Calculated properties

1. ruthenium monosilicide (RuSi) (space group Pm-3m, #221), Ge solute, rich limits set by the pure elements or spontaneous vacancies, ignoring other compounds: PBEsol on r2SCAN geometries (remark: the same calculation in r2SCAN missed its lab check) Ru-rich equilibrium activation enthalpy of diffusion via V_Si, with its most stable site as the zero of energy 1.90 eV, equilibrium activation energy for diffusion by the Si vacancy mechanism, relative to its most stable site (Si-rich limit) 2.82 eV
2. rhodium silicide (RhSi) (space group Pnma, #62), Cd solute, rich limits set by the pure elements or spontaneous vacancies, ignoring other compounds: PBEsol on r2SCAN geometries (remark: the same calculation in r2SCAN missed its lab check) Rh-rich equilibrium activation enthalpy of diffusion via V_Si, with its most stable site as the zero of energy 2.24 eV, equilibrium activation energy for diffusion by the Si vacancy mechanism, relative to its most stable site (Si-rich limit) 5.72 eV
3. zirconium disilicide (ZrSi2) (space group Cmcm, #63), Sn solute, rich limits set by the pure elements or spontaneous vacancies, ignoring other compounds: RPBE on r2SCAN geometries (remark: the same calculation in r2SCAN missed its lab check) Zr-rich equilibrium activation enthalpy of diffusion via V_Si, with its most stable site as the zero of energy 0.87 eV, equilibrium activation energy for diffusion by the Si vacancy mechanism, relative to its most stable site (Si-rich limit) 1.70 eV
4. molybdenum disilicide (MoSi2) (space group I4/mmm, #139), Ga solute, rich limits set by the pure elements or spontaneous vacancies, ignoring other compounds: PBEsol on r2SCAN geometries (remark: the same calculation in r2SCAN missed its lab check; may not be converged with the cell's size; this route is in doubt) Mo-rich equilibrium activation enthalpy of diffusion via V_Si, with its most stable site as the zero of energy 2.44 eV, equilibrium activation energy for diffusion by the Si vacancy mechanism, relative to its most stable site (Si-rich limit) 3.34 eV
5. niobium disilicide (NbSi2) (space group P6_222, #180), Ni solute, rich limits set by the pure elements or spontaneous vacancies, ignoring other compounds: RPBE on r2SCAN geometries (remark: the same calculation in r2SCAN missed its lab check) Nb-rich equilibrium activation enthalpy of diffusion via V_Si, with its most stable site as the zero of energy 2.22 eV, equilibrium activation energy for diffusion by the Si vacancy mechanism, relative to its most stable site (Si-rich limit) 3.18 eV